We ran HISS on Mg on Si's site next to Mg on Si's site in 4H-SiC in P63mc (on the hexagonal site of Si and the quasi-cubic site of Si, net spin 2 μB at charge 0 and 3 μB at charge -1, in a metastable form at charge -1) (remark: the spin is unsure; may be a broken-symmetry spin state; such barriers missed their lab check, and real ones can be far lower) and found that its Marcus capture barrier (hole capture at charge -1) is 0.19 eV.